Computed values

PBEsol predicts that the Rh2RuZr3(10-10) surface (space group P-3m1) (8.0 Å thick film) has a theoretical bandgap of 0.00 eV.
HSE06 predicts that the CuCo4Sc5(110) surface (space group P4/mmm) (8.7 Å thick film) has a N(E) within ~0.2 eV of EF of 0.571 states/eV per atom.
PBEsol gives the (001) surface of SnGe3 (space group Cmcm) (4.2 Å film, hydrogen-capped) an E_vac − E_CBM of 3.27 eV.
optB88-vdW gives the Y4SiGeS2(100) surface (space group I-4m2) (11.3 Å thick film) a N(E) within ~0.2 eV of EF of 0.225 states/eV per atom.
r2SCAN+SOC gives the IrZrBa(100) surface (space group P4/nmm) (14.0 Å thick film) a N(E) within ~0.2 eV of EF of 1.030 states/eV per atom.
PBEsol predicts that the RbBr2Cl(010) surface (space group Cm) (7.7 Å thick film) has an avg. NN distance rNN of 2.650 Å and a minimum interatomic distance of 2.448 Å.
HSE06 gives rock-salt InSe (space group Fm-3m) a N(E) within ~0.4 eV of EF of 0.406 states/eV per atom.
HSE06 predicts that Hg3CdBeS5 (space group P1) has a mixing enthalpy with respect to I-4 BeCd4S5 and I-4 BeHg4S5 of -0.117 meV per atom.
PBEsol gives Cu2SiSe3 (space group Cc) a cell volume per atom of 20.3 Å³ per atom.
HSE06 predicts that the V_P^{0} defect (site 4 of 6) in AlGa2P3 (space group Cm) (36-atom supercell) has a theoretical widest gap in the density of states around EF of 1.032 eV, a theoretical HOMO-LUMO energy gap ΔEHL of 0.242 eV, a total spin magnetic moment of the cell of 1 μ_B and a maximum local spin moment of 0.147 μ_B.
HSE06 gives the Al3CuFe2(110) surface (space group P4/mmm) (4.1 Å thick film) a net magnetization of 0.92 μB/atom.
PBEsol gives BiGdO3 (space group Cm) a unit-cell parameter a of 8.847 Å, a lattice parameter b of 8.630 Å, a unit-cell edge length c of 4.425 Å and a β (conventional cell) of 90.15 deg.
r2SCAN predicts that a substitutional vanadium impurity at the cobalt site (6-fold site) in Co7Hf4Ge6 (space group Im-3m) (dopant: V, 7.14%) has a N(E) within ~0.4 eV of EF of 0.473 states/eV per atom.
PBEsol gives the NbHf2C3(10-10) surface (space group P-3m1) (8.4 Å thick film) a WF of 3.73 eV.
SOGGA predicts that the Te_I defect in H6AlO4I (space group C2/c) (1 out of 4) (remark: doubtful: it includes the strain energy of another functional's geometry) has a ΔE_sub of 2.74 eV.
MS1 predicts that the orthorhombic ZrCaO3(001) surface (5.6 Å thick film) has an E_vac − E_CBM of 1.82 eV.
BEEF-vdW predicts that the Heusler GaNi2Sc(110) surface (10.5 Å thick film) (remark: doubtful: it includes the strain energy of another functional's geometry) has an E_surf of 1.40 J/m².
PBEsol gives Al4PbTi11O2 (space group Pm) (dopants close together) a theoretical HOMO-LUMO energy gap ΔEHL of 0.000 eV.
HSE06 predicts that ordered GaAs0.375Sb0.625 (space group P1) has a N(E) within ~0.4 eV of EF of 0.025 states/eV per atom.
HSE06 predicts that the TiSnAg2S4(010) surface (space group Pmn21) (13.1 Å thick film) has an E_vac − E_CBM of 4.08 eV.
SCAN+rVV10 gives Ni2Sc3Mg (space group P4/mmm) a N(E) within ~0.4 eV of EF of 0.716 states/eV per atom.
PET-MAD-S 1.6 (machine-learned potential) gives Ga2PdPtTi2 (space group P-6m2) an E_form of -0.79 eV atom⁻¹.
RS-DDH gives the Bi_Mg defect (6-fold site) in tetragonal TiMg2O4 (1 out of 8) a theoretical HOMO-LUMO energy gap ΔEHL of 2.401 eV, a total spin magnetic moment of the cell of 1 μ_B and a maximum local spin moment of 0.822 μ_B.
PBEsol predicts that the Hf_Ti defect (11-fold site) in Ti2As (space group P31m) (1 out of 18) has a ΔE_sub of -0.04 eV.